DFT results

Q: What does r2SCAN+rVV10 give for a surface Ni atom (bonded to 6 Al and 3 Ni, and to C of the adsorbate; 0.1 Å below the adsorbate-free surface's top heavy atom; one of 2 alike) beside reacted CF (split into C (on Al and Ni) and F (on Al)) on clean NiAl(110) surface (adsorbate coverage of 1.08 per nm²) (remark: other products may be lower)?
A: The shortest Ni–Al bond length is 2.34 angstrom, the d_max(Ni–Al) is 2.74 angstrom, the minimum Ni–Ni bond length is 2.58 angstrom, the max. Ni-Ni bond distance is 2.84 angstrom and the nickel–carbon bond distance to the adsorbate is 1.80 angstrom.